Simulation summary

| Crystal | System | Functional | Remark | Result |
|---|---|---|---|---|
| hydroxylated α-cristobalite SiO2(101) (single silanols, 4.9 OH/nm²) | band of the O-H stretch of weakly hydrogen-bonded OH bonded to Si (2 modes per cell) at the reacting site after the step O-SiMe3* + ZrCl4 → O-ZrCl3* + SiMe3Cl (earlier: SiMe3(NMe2) binds at O-H and loses NMe2 as HNMe2), A_cell = 1.6 nm² | r²SCAN+rVV10 | the product may have lower forms | mean length of the stretching bonds 0.963 Å; Cartesian force constant between the bond's two atoms (along the bond) 49.2 eV/Å²; hydrogen-bond length from H to Cl or O 2.55 Å |
| near-interfacial oxygen vacancy in the Si2N2O/Si(001) system | 4.0 Å from interface 1 in a-Si2N2O, coordinated by 2 Si | HSE06 hybrid DFT | one site in one model; this method missed its lab check | effective correlation energy U (charge +1) -1.48 eV |
| third intermediate in the aqueous cleavage of the Si-N bond of SiF3-N(SiH3)2 (a cluster model of silicon nitride) by acid hydrolysis with H3O⁺ | 2 further explicit waters, etchant at 1 mol/L, associative path; at this point: adduct | B3LYP-D4/C-PCM | - | Si-N distance (bond to the leaving group) 1.968 Å; Si-O distance (new bond) 1.665 Å; angle between the new bond and the bond to the leaving group 89 degrees |
| clean (010) face of orthorhombic NiSi (Pnma, shortest axis b) | Ta atom (in F4Ta; bonded to 4 F, and to Si of the surface) of reacted TaF5 (split into F4Ta (on Si) and F (on Si)), adsorbate coverage of 0.89 per nm² | r²SCAN on r²SCAN+rVV10 geometries | the thin slab distorts; the surface is metastable, as it has a lower form; other products may be lower | Bader charge of Ta (ground state) 2.30 e; Bader charge of Ta (with the core hole, counting its charge) 1.80 e; adsorbate's gain of Bader electrons with the core hole (which overstates the charge transfer) 1.33 |
| diamond:Ge (Fd-3m host, 0.781% Ge occupancy of the C sites, 1.4×10²¹ dopants per cm³) | neutral dopants in a periodic supercell, undoped r2SCAN lattice parameters, without SOC | LAK on r²SCAN geometries | not checked against measurements | dopant scattering potential for electrons (rms matrix element times cell volume, between states 0.88 Å⁻¹ apart and 0.00 eV from the band edge) 12 eV Å³ |
| amorphous In-Ga oxide (In:Ga = 1:5) | O atom (of a hydroxyl; neighbours Ga at 1.88 Å (which has 4 O), Ga at 1.89 Å (5 O); H at 1.043 Å; 1.04 Å from the defect) at interstitial H (charge +1; as a hydroxyl; nearest metals Ga at 2.3 Å, Ga at 2.6 Å, Ga at 2.8 Å, Ga at 2.8 Å and Ga at 2.8 Å) | HSE06 ΔSCF on r²SCAN geometries | a learned potential made the glass; without the cell's charged background, about 0.2 eV higher per unit of positive charge | core-level O 1s binding-energy shift (relative to its element's mean in the defect-free film) 1.49 eV |
| SiH2Cl2 on AlN(0001), top Al atoms three-quarters OH-terminated and one-quarter H2O-terminated | coverage 1.00 per nm², reacted: split into SiH2Cl (on O) and Cl (unbound), 1 Si-Cl bond opened | RPBE-D3//r²SCAN+rVV10 | not checked against measurements; the slab has an unscreened polarization field; the surface is metastable, as it has a lower form; other products may be lower | reactive adsorption energy from the gas (negative if exothermic) -0.96 eV |
| one Cs atom on free-standing monolayer 1H-WS2 with O in place of one S of the upper face | - | RPBE on r²SCAN+rVV10 geometries | not checked against measurements | barrier to pass through the sheet from where it lands (from above) 14.87 eV; barrier to pass through the sheet from where it lands (from below) 14.52 eV |